First-principles data

When monoclinic Br1 Cs1 Fe1 I2 (C2/m, #12) (two-up, one-down spin sequence) is calculated with PBEsol+U, the largest atomic spin magnetic moment is 3.646 μB and the energy referenced to the calculation started from parallel spins is -0.076 meV per Fe atom.

When tetragonal Al1 Fe1 Ga4 (I4/mcm, #140) is calculated with WC, the calculated band gap is 0.00 eV.

We ran PBEsol on tetragonal Co4 Si1 (I4/m, #87) (spin-parallel state) and found that its largest atomic spin magnetic moment is 1.045 μB, its electronic density of states near the Fermi level (within about 0.4 eV) is 1.315 states/eV per atom and its spin polarization ratio near the Fermi energy is -31.59 %.

When rhombohedral ordered Ba0.8Ca0.2Te (R-3m, #166) (-1.5% (0001) biaxial strain) is calculated with PET-OMat-S (machine-learned potential), the strain-induced change in total energy is 2.791 meV/atom and the average in-plane stress (σxx + σyy)/2 (tensile > 0) is -0.729 GPa.

We ran r2SCAN on trigonal In3 N1 P2 (P3m1, #156) (+0.8% (0001) biaxial strain) and found that its strain-induced change in total energy is 1.233 meV/atom and its average in-plane stress (σxx + σyy)/2 (tensile > 0) is 1.224 GPa.

When orthorhombic Au2 Co3 Mn2 N1 Ni1 (Fmm2, #42) (-2.25% biaxial strain in (001), no Poisson relaxation) is calculated with HSEsol, the net spin moment is 1.53 Bohr magnetons per atom.

We ran SevenNet-l3i5 (machine-learned potential) on rhombohedral Al4 Gd1 Ge2 Pt1 (R-3m, #166) and found that its Hill shear modulus is 25.93 GPa, its Young's modulus E in the Hill approximation is 71.07 GPa, its c11 is 129.6 GPa, its c12 is 77.51 GPa, its c13 is 71.50 GPa and its c33 is 123.0 GPa.

We ran r2SCAN on tetragonal CaTa2O6 (calcium metatantalate) (P4/mmm, #123) and found that its ΔEf is -3.26 eV/atom.